First-principles data

Calculations on Ga3CuSm [I4mm, No. 107] with DFT-r2SCAN yield a resistivity times mean free path along worst axis of 22.1 ×10⁻¹⁶ Ω m².

With DFT-r2SCAN, we obtain for Cu3PtLa2 [Pmm2, No. 25] a resistivity times mean free path along worst axis of 16.0 ×10⁻¹⁶ Ω m².

With DFT-r2SCAN, we obtain for Ag6ScLa5 [Immm, No. 71] a resistivity times mean free path along worst axis of 21.2 ×10⁻¹⁶ Ω m².

With DFT-r2SCAN, we obtain for CoW2P3 [C2/m, No. 12] a resistivity times mean free path along worst axis of 34.3 ×10⁻¹⁶ Ω m².

With DFT-r2SCAN, we obtain for ScFe2Al4 [I4/mmm] a resistivity times mean free path along worst axis of 33.1 ×10⁻¹⁶ Ω m² and a spin polarisation of current of -5 %.

With DFT-r2SCAN, we obtain for Ni12LaB6 [Cmc21, No. 36] a resistivity times mean free path along worst axis of 46.4 ×10⁻¹⁶ Ω m².

Calculations on Ni3YSi [P4mm, No. 99] with DFT-r2SCAN yield a resistivity times mean free path along worst axis of 11.7 ×10⁻¹⁶ Ω m².

With DFT-r2SCAN, we obtain for ordered Ti2Ga0.5Al0.5 [C2/m, No. 12] a resistivity times mean free path along worst axis of 35.3 ×10⁻¹⁶ Ω m².